We ran r²SCAN on wurtzite GaN doped with 16.7% Fe on the cation sites (zero stress, single Ga40Fe8N48 SQS, monodomain state) (remark: not checked against measurements; an electronic state is unsure) and found that its stiffness coefficient C11 is 338 GPa, its stiffness coefficient C12 is 135 GPa, its stiffness coefficient C13 is 106 GPa, its stiffness coefficient C33 is 368 GPa and its stiffness coefficient C44 is 88 GPa.
We ran HSE on HfO2:(Y,Mo) in the polar Pca2₁ phase, on 6.25% and 3.12% of cation sites respectively (zero stress, single Hf29Y2MoO64 SQS, single domain, axis 1 ∥ long axis, axis 3 ∥ P (fluorite reference)) (remark: not checked against measurements) and found that its stiffness coefficient C11 is 321 GPa, its stiffness coefficient C22 is 393 GPa, its stiffness coefficient C33 is 394 GPa, its stiffness coefficient C23 is 122 GPa, its stiffness coefficient C13 is 89 GPa and its stiffness coefficient C12 is 117 GPa.
When Hf0.5Zr0.5O2:(Mg,Ta) in the polar Pca2₁ phase, on 3.12% and 6.25% of cation sites respectively (zero stress, single Zr15Hf14Ta2MgO64 SQS, single domain, axis 1 ∥ long axis, axis 3 ∥ P (fluorite reference)) is calculated with r²SCAN (remark: not checked against measurements), the stiffness coefficient C11 is 353 GPa, the stiffness coefficient C22 is 395 GPa, the stiffness coefficient C33 is 389 GPa, the stiffness coefficient C23 is 126 GPa, the stiffness coefficient C13 is 99 GPa and the stiffness coefficient C12 is 134 GPa.
We ran r2SCAN+rVV10 on ZrO2:(Ge,Ti) in the polar Pca2₁ phase, on 6.25% and 6.25% of cation sites respectively (zero stress, single Zr28Ge2Ti2O64 SQS, single domain, axis 1 ∥ long axis, axis 3 ∥ P (fluorite reference)) (remark: not checked against measurements; the polar phase is strongly distorted) and found that its stiffness coefficient C11 is 263 GPa, its stiffness coefficient C22 is 383 GPa, its stiffness coefficient C33 is 376 GPa, its stiffness coefficient C23 is 139 GPa, its stiffness coefficient C13 is 81 GPa and its stiffness coefficient C12 is 122 GPa.
When o-HfO2 (Pca2_1) anion-doped with S on 1.56% of the anion sublattice (at zero stress, Hf32O63S supercell without domain walls, tensor axes: 1 long axis, 3 along P (P = 0 in fluorite)) is calculated with r²SCAN (remark: not checked against measurements), the stiffness coefficient C11 is 382 GPa, the stiffness coefficient C22 is 402 GPa, the stiffness coefficient C33 is 391 GPa, the stiffness coefficient C23 is 130 GPa, the stiffness coefficient C13 is 107 GPa and the stiffness coefficient C12 is 148 GPa.
We ran r²SCAN on polar orthorhombic (Pca21) HfO2 with Y on 3.12% of the cation sites and F on 1.56% of the anion sites (stress-free, one quasi-random Hf31YO63F cell, single domain, axis 1 the long one and 3 along the polarization as counted from fluorite) (remark: not checked against measurements) and found that its stiffness coefficient C11 is 381 GPa, its stiffness coefficient C22 is 411 GPa, its stiffness coefficient C33 is 404 GPa, its stiffness coefficient C23 is 133 GPa, its stiffness coefficient C13 is 110 GPa and its stiffness coefficient C12 is 146 GPa.
When Ca-Ge co-doped wurtzite GaN with 4.17% Ca and 4.17% Ge on the cation sites (zero stress, single Ga44Ca2Ge2N48 SQS, monodomain state) is calculated with r²SCAN (remark: not checked against measurements), the stiffness coefficient C11 is 338 GPa, the stiffness coefficient C12 is 128 GPa, the stiffness coefficient C13 is 98 GPa, the stiffness coefficient C33 is 367 GPa and the stiffness coefficient C44 is 91 GPa.
We ran LDA on wurtzite GaN doped with 4.17% Fe on the cation sites (zero stress, single Ga46Fe2N48 SQS, monodomain state) (remark: not checked against measurements) and found that its stiffness coefficient C11 is 359 GPa, its stiffness coefficient C12 is 139 GPa, its stiffness coefficient C13 is 104 GPa, its stiffness coefficient C33 is 401 GPa and its stiffness coefficient C44 is 93 GPa.
We ran GGA-PBEsol on wurtzite-phase AlN in which 25% of the cations are replaced by magnesium and 25% by zirconium, with every second basal cation layer left undoped (fully relaxed Al24Mg12Zr12N48 supercell, single-domain) (remark: not checked against measurements) and found that its stiffness coefficient C11 is 253 GPa, its stiffness coefficient C12 is 117 GPa, its stiffness coefficient C13 is 115 GPa, its stiffness coefficient C33 is 176 GPa and its stiffness coefficient C44 is 67 GPa.
We ran r2SCAN+rVV10 on aluminum- and gadolinium-doped Pca2_1 HfO2 with the two dopants on 6.25% and 6.25% of the cation sites respectively and 3.12% of the O sites vacant for charge compensation (zero stress, single Hf28Al2Gd2O62 SQS, single domain, axis 1 ∥ long axis, axis 3 ∥ P (fluorite reference)) (remark: not checked against measurements; the polar phase is strongly distorted) and found that its stiffness coefficient C11 is 277 GPa, its stiffness coefficient C22 is 409 GPa, its stiffness coefficient C33 is 400 GPa, its stiffness coefficient C23 is 131 GPa, its stiffness coefficient C13 is 84 GPa and its stiffness coefficient C12 is 115 GPa.
We ran HSE on wurtzite Zn0.67Mg0.33O with Sc on 8.33% of the cation sites and compensating vacancies on 4.17% of the cation sites (stress-free, one quasi-random Zn26Mg16Sc4O48 cell, single domain) (remark: not checked against measurements) and found that its stiffness coefficient C11 is 192 GPa, its stiffness coefficient C12 is 109 GPa, its stiffness coefficient C13 is 95 GPa, its stiffness coefficient C33 is 131 GPa and its stiffness coefficient C44 is 47 GPa.
We ran r2SCAN+rVV10 on polar orthorhombic (Pca21) ZrO2 with Y on 3.12% of the cation sites and Cl on 1.56% of the anion sites (zero stress, single Zr31YO63Cl SQS, single domain, axis 1 ∥ long axis, axis 3 ∥ P (fluorite reference)) (remark: not checked against measurements) and found that its stiffness coefficient C11 is 363 GPa, its stiffness coefficient C22 is 370 GPa, its stiffness coefficient C33 is 357 GPa, its stiffness coefficient C23 is 120 GPa, its stiffness coefficient C13 is 103 GPa and its stiffness coefficient C12 is 142 GPa.
When wurtzite ZnO doped with 8.33% Be on the cation sites ((0001) film, εxx = εyy = +3%, single SQS cell (Zn44Be4O48), single ferroelectric domain) is calculated with LDA (remark: not checked against measurements), the stiffness coefficient C11 is 217 GPa, the stiffness coefficient C12 is 117 GPa, the stiffness coefficient C13 is 111 GPa, the stiffness coefficient C33 is 189 GPa and the stiffness coefficient C44 is 48 GPa.
When wurtzite ZnO doped with 25% Cd on the cation sites ((0001) film, εxx = εyy = 0%, single SQS cell (Zn36Cd12O48), single ferroelectric domain) is calculated with LDA (remark: not checked against measurements; the gap is narrow, which makes responses unsure), the stiffness coefficient C11 is 196 GPa, the stiffness coefficient C12 is 131 GPa, the stiffness coefficient C13 is 118 GPa, the stiffness coefficient C33 is 200 GPa and the stiffness coefficient C44 is 31 GPa.
We ran LDA on Ca-Zr co-doped wurtzite GaN with 16.7% Ca and 16.7% Zr on the cation sites ((0001) film, εxx = εyy = +2%, single SQS cell (Ga32Ca8Zr8N48), single ferroelectric domain) (remark: not checked against measurements) and found that its stiffness coefficient C11 is 233 GPa, its stiffness coefficient C12 is 118 GPa, its stiffness coefficient C13 is 107 GPa, its stiffness coefficient C33 is 182 GPa and its stiffness coefficient C44 is 72 GPa.
When aluminum- and titanium-doped Pca2_1 Hf0.5Zr0.5O2 with the two dopants on 6.25% and 3.12% of the cation sites respectively and 1.56% of the O sites vacant for charge compensation (zero stress, single Zr15Hf14Al2TiO63 SQS, single domain, axis 1 ∥ long axis, axis 3 ∥ P (fluorite reference)) is calculated with r2SCAN+rVV10 (remark: not checked against measurements), the stiffness coefficient C11 is 309 GPa, the stiffness coefficient C22 is 393 GPa, the stiffness coefficient C33 is 393 GPa, the stiffness coefficient C23 is 133 GPa, the stiffness coefficient C13 is 93 GPa and the stiffness coefficient C12 is 128 GPa.